Computed values

AlGaNiRu (Pmmm), tin on the aluminum site, 1 in 8 / rev-vdW-DF2 (remark: doubtful: it includes the strain energy of another functional's geometry) / substitution energy E_sub 1.99 eV
CaRh6Ge3Sb (P-6m2), Si substituting for Ge, 1 in 9 / GGA-PBEsol / substitution energy E_sub -0.53 eV
Ti2Pt3S5Se5 (P1), Bi substituting for Ti (next to 3 S and 3 Se), 1 in 4 / DFT-LDA (remark: doubtful: it includes the strain energy of another functional's geometry) / substitution energy E_sub 3.72 eV
Ti2ZnSb3 (P-4m2), Cd substituting for Zn, 1 in 4 / GGA-PBEsol / substitution energy E_sub 0.60 eV
GaIn₅As₂Sb₄ (Cm), tin on the indium site (site 2 of 5), 1 in 15 / vdW-DF (remark: doubtful: it includes the strain energy of another functional's geometry) / substitution energy E_sub 0.56 eV
Pt₅Ta₄Ge₅ (P1), tin on the germanium site (9-fold site), 1 in 10 / AM05 (remark: doubtful: it includes the strain energy of another functional's geometry) / substitution energy E_sub 0.16 eV
NbAu2 (P6/mmm), Fe substituting for Au, 1 in 18 / r2SCAN meta-GGA / substitution energy E_sub 0.67 eV
AlGa₃As₄ (P3m1), nitrogen on the arsenic site (site 6 of 8), 1 in 24 / DFT-LDA (remark: doubtful: it includes the strain energy of another functional's geometry) / substitution energy E_sub 0.14 eV
HgCu₂GeSe₂Te₂ (C2), thallium on the mercury site, 1 in 4 / r²SCAN+SOC (remark: doubtful: it includes the strain energy of another functional's geometry) / substitution energy E_sub 0.43 eV
CsCl-type iron monosilicide, copper on the silicon site, 1 in 16 / GGA-PBEsol / substitution energy E_sub 1.22 eV
Cr₂₃C₆ (Fm3̄m), lead on the chromium site (4-fold site), 1 in 23 / r2SCAN meta-GGA / substitution energy E_sub 2.10 eV
L21 AlCu₂Ti, lithium on the aluminum site, 1 in 8 / HSE06 hybrid DFT / substitution energy E_sub 1.18 eV
RhTi₂ (I4/mmm), gold on the titanium site, 1 in 18 / HSE06 hybrid DFT / substitution energy E_sub 1.06 eV
Pd₆NbSc (P4/mmm), platinum on the palladium site (next to 4 Nb and 8 Pd), 1 in 24 / r²SCAN+rVV10 / substitution energy E_sub -0.47 eV
In₂RuY₆ (P31m), tin on the indium site, 1 in 6 / TM (remark: doubtful: it includes the strain energy of another functional's geometry) / substitution energy E_sub -1.04 eV
1T-titanium(IV) telluride, zirconium on the titanium site, 1 in 9 / HSE06+D3(BJ) / substitution energy E_sub -0.48 eV